When polar Pca2₁ HfO2 containing Al on 6.25% of cation sites together with compensating O-site vacancies on 1.56% of O sites (Hf30Al2O63 SQS (one configuration), (111) film strained biaxially by +2%, collective polarization reversal, anions crossing the cation planes, Pbcm-mediated) is calculated with r²SCAN+rVV10, the volume per cation site (at the transition state) is 33.22 Å³ and the calculated band gap (at the transition state) is 4.05 eV.
When polar Pca2₁ ZrO2 containing Sc on 6.25% of cation sites together with compensating O-site vacancies on 1.56% of O sites (Zr30Sc2O63 SQS (one configuration), (001) film strained biaxially by -2%, collective polarization reversal, anions crossing the cation planes, Pbcm-mediated) is calculated with r²SCAN+rVV10 (remark: the band's highest image may be no saddle), the volume per cation site (at the transition state) is 32.74 Å³ and the calculated band gap (at the transition state) is 3.46 eV.
When wurtzite GaN with Sc on 41.7% of the cation sites (stress-free, one quasi-random Ga28Sc20N48 cell, lowest unconstrained path found for polarization reversal in 48 formula units) is calculated with r²SCAN+rVV10, the volume per cation site (at the transition state) is 25.04 Å³, the c/a ratio (at the transition state) is 1.503 and the calculated band gap (at the transition state) is 2.56 eV.
We ran r²SCAN+rVV10 on Hf0.5Zr0.5O2 with the monoclinic P21/c structure, Al acceptors on 12.5% of the cation sublattice, O-site vacancies (3.12%) providing charge compensation (in-plane lattice fixed to the polar phase's (001) plane at -2% biaxial strain, most stable orientation of this phase, one Hf14Zr14Al4O62 special quasirandom structure) and found that its volume per cation site is 32.84 Å³ and its mean in-plane stress (positive if tensile) is -6.7 GPa.